First-principles data

* SrCu3Sn4O12 (Im-3): r2SCAN, with a whole hole σ_abs at the first O K-edge XAS peak (FCH) 0.261 Mb, position of the first O K-edge XANES peak (full core hole) 530.1 eV, O K-edge E_0 (first inflection, FCH) 529.7 eV, O K-edge XANES main peak position with a full core hole 535.3 eV
* NiSb2O6 (No. 136): r2SCAN, with a whole hole σ_abs at the first O K-edge XAS peak (FCH) 1.004 Mb, position of the first O K-edge XANES peak (full core hole) 532.02 eV, O K-edge E_0 (first inflection, FCH) 531.4 eV, O K-edge XANES main peak position with a full core hole 540.7 eV
* NiSO4 (No. 63): r2SCAN, with a whole hole σ_abs at the first O K-edge XAS peak (FCH) 2.002 Mb, position of the first O K-edge XANES peak (full core hole) 536.31 eV, O K-edge E_0 (first inflection, FCH) 534.6 eV, O K-edge XANES main peak position with a full core hole 536.3 eV
* LiCrP2O7 (No. 4): r2SCAN, with a whole hole σ_abs at the first O K-edge XAS peak (FCH) 1.626 Mb, position of the first O K-edge XANES peak (full core hole) 536.68 eV, O K-edge E_0 (first inflection, FCH) 532.1 eV, O K-edge XANES main peak position with a full core hole 536.7 eV